Simulation summary

Formula	Space group	System	Functional	Remark	Result
ScSe<sub>3</sub>Si	R-3	-	DFT-LDA	-	mean electron mass 0.97 electron masses
double perovskite strontium yttrium tantalate	-	Hf-on-Ta substitution (Hf<sub>Ta</sub>), 1 out of 4	r2SCAN+D3(BJ)-ATM	-	net spin moment of the cell 1 μB; largest spin moment on one atom 0.133 μB
Pd4BiSe	C2/m	Pt substituting for Pd (next to 1 Bi, 7 Pd and 3 Se), 1 in 16	GGA-PBEsol	-	substitution energy 0.45 eV
PuRh3	Pm-3m	(111) surface, 4.5 Å film	LDA (VWN)	doubtful: it includes the strain energy of another functional's geometry	surface energy 2.28 J/m²
CrSi (chromium monosilicide)	P4/nmm	(100) surface, 10.5 Å slab	r2SCAN meta-GGA	doubtful	density of states within about 0.2 eV of the Fermi level 0.477 states/eV per atom; spin polarisation near the Fermi level 23.82 %; largest spin moment on one atom 3.249 μB
L12 titanium trialuminide	-	Pd-on-Ti substitution (Pd<sub>Ti</sub>), 1 out of 8	r2SCAN meta-GGA	-	lattice constant a 3.955 Å; mean distance from the doped site to its 12 nearest neighbours 2.788 Å; change in volume per atom -0.082 %
C<sub>3</sub>Si<sub>2</sub>W	Imm2	(100) surface, 9.1 Å slab	HSE06 hybrid DFT	-	calculated band gap 0.00 eV
Al<sub>3</sub>Ir<sub>2</sub>La	Cmcm	neutral antisite Al on the La sublattice (Al<sub>La</sub>), 24-site supercell	GGA-PBEsol	-	density of states within about 0.4 eV of the Fermi level 0.433 states/eV per atom
CoCuLa<sub>2</sub>O<sub>6</sub>	R-3	(11-20) surface, 8.2 Å slab	r2SCAN+rVV10	doubtful: it includes the strain energy of another functional's geometry	surface energy 1.24 J/m²
La<sub>2</sub>OSe<sub>2</sub>	Cmcm	-	r2SCAN meta-GGA	-	mean electron mass 0.57 electron masses
Rb2KTlI4	P2/m	neutral vacant I site (next to 1 K, 3 Rb and 2 Tl), relative to the pure elements, supercell of 32 atoms	DFT-LDA	doubtful: it includes the strain energy of another functional's geometry	defect formation energy 3.80 eV
Ag<sub>2</sub>GeS<sub>2</sub>Te	Imm2	-	HISS	-	calculated band gap 1.39 eV